Task: estimate the r2SCAN+rVV10 result for a Pca2_1 Hf0.5Zr0.5O2 (001) slab in vacuum (6 cation layers) (after uptake of 2 HCl on each of the two surfaces of a 26 Å² cell, polar axis [001], Hf and Zr occupying alternate planes, face polarity assigned from the original cut) (remark: not checked against measurements; the film left that phase as it relaxed, and what it became depends on the search).
Answer: excess stress per face along the cell's 5.04 Å edge (positive if tensile) -2.14 N/m, excess stress per face perpendicular to the cell's 5.04 Å edge (positive if tensile) -1.95 N/m and magnitude of the shear excess stress per face along the cell's 5.04 Å edge 0.01 N/m